First-principles data

Q: What does r2SCAN+rVV10 give for 3.7 I/nm² adsorbed on the initially bare 4H-SiC (11-20) surface (in-plane supercell area: 1.07 nm2) (remark: from a provisional projection)?
A: The mean I-C ICOHP for added I bonded to 1 C is -5.05 eV and the mean iodine–carbon bond order (ICOBI) for added iodine bound to 1 C is 0.91.